| formula | symmetry | system | method | remark | heat of formation [eV atom⁻¹] |
|---|---|---|---|---|---|
| Li1 Nb1 | #221 | - | LDA | - | 0.66 |
| Mn4InAlB4 | Cmmm | - | PET-OMat-S (machine-learned potential) | doubtful: it relaxed to a cell whose proportions differ from the given one's by over 8% | -0.31 |
| In1 N1 Sb1 Tl1 | #156 | - | GGA-PBEsol | - | 0.24 |
| Au1 Br6 Ga1 Rb2 | #225 | - | GGA-PBEsol | - | -1.14 |
| Ag1 W4 | #139 | - | GGA-PBE | doubtful: it includes the strain energy of another functional's geometry | 0.48 |
| Ta3Nb2P5 | Cm | - | LDA | doubtful: it includes the strain energy of another functional's geometry | -1.07 |
| As1 Co8 Sb3 | #99 | - | SevenNet-l3i5 (machine-learned potential) | - | -0.03 |
| Si1 Sn1 | #51 | - | GGA-PBE | doubtful: it includes the strain energy of another functional's geometry | 0.18 |
| Fe2 Mn1 Ni6 Pd3 | #25 | - | r²SCAN | doubtful: it includes the strain energy of another functional's geometry | -0.16 |
| BaLi2 | P6/mmm | - | GGA-PBE | - | 0.05 |
| As1 In2 Sb1 | #99 | started as P4mm | GGA-PBE | - | 0.00 |
| Al1 In1 N6 Sc4 | #8 | - | GGA-PBEsol | - | -1.52 |
| Al1 Ga1 La1 Sb3 | #156 | - | GGA-PBEsol | - | -0.18 |
| Hg2Zn2S3Se | P3m1 | - | PET-OMat-S (machine-learned potential) | - | -0.42 |
| Li8 O1 S3 | #221 | - | r²SCAN | - | -1.55 |
| Cu2NF | P-4m2 | - | SevenNet-l3i5 (machine-learned potential) | - | -0.10 |